DFT results

compound; space group; functional; mean linear thermal expansion coefficient at 300 K (full QHA, PBEsol) [×10⁻⁶ K⁻¹]
YSc; Fd-3m; PBEsol, fully quasi-harmonic; 11.9
CaLaAlO4; I4mm; PBEsol, fully quasi-harmonic; 12.9